| Compound | Symmetry | Case | Functional | Remark | Result |
|---|---|---|---|---|---|
| hexagonal ordered FeS0.5Se0.5 | P-6m2 | pressure: 4 GPa | PBEsol | - | mean density of states in a window of roughly ±0.2 eV centred on EF 0.966 states/eV per atom; Fermi-surface average of vF 2.619 10⁵ m/s |
| TaNbAsP | Pmm2 | -0.8% uniaxial strain along [010] | r²SCAN | doubtful | mean density of states in a window of roughly ±0.2 eV centred on EF 0.129 states/eV per atom |